DFT results

tetragonal Sc$_2$TiGa$_9$ in P4/mmm was studied in r2SCAN, where its density of states within about 0.4 eV of the Fermi level equals 0.377 states/eV per atom.
Within PBEsol, orthorhombic Ca$_2$IrRhGe$_4$ in Amm2 is found to have a density of states within about 0.4 eV of the Fermi level of 0.417 states/eV per atom.
Si-site Pb (Pb$_\text{Si}$) in tetragonal YCuSi in P4/nmm (on 1 of 8 sublattice sites) was studied in HSE06, where its density of states within about 0.4 eV of the Fermi level equals 0.247 states/eV per atom.
orthorhombic Pd$_6$Au$_5$Zn in Immm was studied in SCAN+rVV10, where its density of states within about 0.4 eV of the Fermi level equals 0.716 states/eV per atom.
Within LDA, orthorhombic CuGe$_3$As$_4$ in Pmn2$_1$ is found to have a density of states within about 0.4 eV of the Fermi level of 0.346 states/eV per atom.
Within PBEsol, Hf2Zr2P3O in Cmmm is found to have a density of states within about 0.4 eV of the Fermi level of 0.493 states/eV per atom and an energy of mixing from Zr4P3O and Hf4P3O in the Cmmm structure of -9.147 meV/atom.
Within HSE06, In3Al5N7P in P3m1 is found to have a density of states within about 0.4 eV of the Fermi level of 0.095 states/eV per atom.
tetragonal TiNb$_4$C$_4$ in I4/m was studied in r2SCAN, where its density of states within about 0.4 eV of the Fermi level equals 0.404 states/eV per atom.
Within MS-B86bl, hexagonal Be$_2$Hf in P6/mmm is found to have a density of states within about 0.4 eV of the Fermi level of 0.552 states/eV per atom.
A neutral Zn vacancy (V$_\text{Zn}$) in rhombohedral Ca$_2$Rh$_3$Zn in R$\bar{3}$m (supercell size: 24 atoms) was studied in HSE06, where its density of states within about 0.4 eV of the Fermi level equals 0.536 states/eV per atom.
A neutral Pt vacancy in VPtGa in I4mm (27-atom cell) was studied in r2SCAN+SOC, where its density of states within about 0.4 eV of the Fermi level equals 0.658 states/eV per atom.
Within r2SCAN+SOC, Nb-site In (In$_\text{Nb}$) (5-fold site) in tetragonal Ba$_2$Nb$_5$O$_9$ in P4/mmm (on 1 of 10 sublattice sites) is found to have a density of states within about 0.4 eV of the Fermi level of 0.202 states/eV per atom.
Within r2SCAN, neutral interstitial N (N$_\text{i}$) in monoclinic Zr$_8$C$_3$N$_4$ in C2/m (supercell size: 30 atoms) is found to have a density of states within about 0.4 eV of the Fermi level of 0.272 states/eV per atom.
Cr-site Co (Co$_\text{Cr}$) in cubic Mo$_3$Cr in Pm$\bar{3}$n (on 1 of 8 sublattice sites) was studied in HSE06, where its density of states within about 0.4 eV of the Fermi level equals 0.525 states/eV per atom.
Within PBEsol, Al-site Si (Si$_\text{Al}$) (5-fold site) in orthorhombic Ca$_2$MgZn$_4$Al$_3$ in C222 (on 1 of 9 sublattice sites) is found to have a density of states within about 0.4 eV of the Fermi level of 0.406 states/eV per atom.
Zn-site Al (Al$_\text{Zn}$) (12-fold site) in cubic Zr$_3$Zn$_3$N in Fd$\bar{3}$m (on 1 of 12 sublattice sites) was studied in MGGAC, where its density of states within about 0.4 eV of the Fermi level equals 0.588 states/eV per atom.
Within r2SCAN, Ga-site Al (Al$_\text{Ga}$) (site 2 of 3) in orthorhombic Ca$_2$Pd$_3$AuGa$_4$ in C222 (on 1 of 12 sublattice sites) (remark: doubtful: this method may have relaxed the cell to another structure than the given one) is found to have a density of states within about 0.4 eV of the Fermi level of 0.444 states/eV per atom.
Within r2SCAN, a neutral interstitial O atom (O$_\text{i}$) in trigonal IrAg$_2$CuAl$_4$ in P3m1 (supercell size: 32 atoms) is found to have a density of states within about 0.4 eV of the Fermi level of 0.259 states/eV per atom.
Al-site Ti (Ti$_\text{Al}$) in cubic WAl$_{12}$ in Im$\bar{3}$ (Ti doping level: 2.08%) was studied in r2SCAN-L, where its density of states within about 0.4 eV of the Fermi level equals 0.363 states/eV per atom.
A neutral Pt vacancy (V$_\text{Pt}$) in monoclinic WPt$_4$Cu$_3$ in C2/m (supercell size: 32 atoms) was studied in r2SCAN, where its density of states within about 0.4 eV of the Fermi level equals 0.553 states/eV per atom.
monoclinic MnCoPdAu$_6$ in Cm was studied in HSE06, where its density of states within about 0.4 eV of the Fermi level equals 0.253 states/eV per atom, its spin polarisation near the Fermi level equals -7.59 %, its largest spin moment on one atom equals 4.557 μB and its energy of mixing from Mn2PdAu6 and Co2PdAu6 in the C2/m structure equals 3.313 meV/atom.
Within r2SCAN, Hg-site Cd (Cd$_\text{Hg}$) in monoclinic Cu$_2$HgGeSe$_2$Te$_2$ in C2 (on 1 of 4 sublattice sites) (remark: doubtful: the average over energy may be far from the value at the Fermi level itself, and can even change the other way) is found to have a density of states within about 0.4 eV of the Fermi level of 0.114 states/eV per atom.
Within PBEsol, orthorhombic HfTiGe in Fmmm is found to have a density of states within about 0.4 eV of the Fermi level of 0.855 states/eV per atom.
Cu-site Li (Li$_\text{Cu}$) (next to 10 Cu and 2 Rh) in tetragonal RhCu$_8$ in I4/mmm (on 1 of 24 sublattice sites) was studied in r2SCAN, where its density of states within about 0.4 eV of the Fermi level equals 0.422 states/eV per atom.